DFT results

r²SCAN predicts that Ni4Sb in Imma, No. 74 has a ΔE_f of 0.00 eV atom⁻¹.

r²SCAN predicts that La2Pd2Pt in Immm has a ΔE_f of -0.95 eV atom⁻¹.